compound  case  functional  remark  result
fluorinated (001) surface of monoclinic HfO$_{2}$ with a bridging F coverage of 7.6 nm⁻²  O atom (bonded to C) of intact adsorbed CO2, adsorbate coverage of 0.95 per nm²  PBEsol ΔSCF on r2SCAN+rVV10 geometries  its lab check passed, but had no case like this; one of several forms of this termination; the surface is metastable, as it has a lower form; less sure, as electrons probably drifted into a level that the hole pulls down  O 1s core-level binding energy (CLBE, from the surface's pre-adsorption vacuum level, aligned to one measured peak) 540.89 eV; O 1s binding energy shift relative to the substrate peak 4.38 eV
α-cristobalite SiO2(101) with 4.9 single silanols per nm²  surface O atom (bonded to Si, and to Ta of the adsorbate; level with the adsorbate-free surface's top heavy atom) beside the adsorbed product of the step O-Ta(NMe2)4* + H → O-Ta(NMe2)3* + HNMe2 (earlier: Ta(NMe2)5 binds at O-H and loses NMe2 as HNMe2), coverage 0.61 per nm²  r2SCAN ΔSCF on r2SCAN+rVV10 geometries  its lab check passed, but had no case like this; the product may have lower forms  O 1s core-level binding energy (CLBE, from the surface's pre-adsorption vacuum level, aligned to one measured peak) 536.68 eV; O 1s binding energy shift relative to the substrate peak -1.29 eV; O 1s initial-state shift vs. the substrate line -0.51 eV; screening component of the substrate-referenced oxygen 1s binding-energy shift -0.78 eV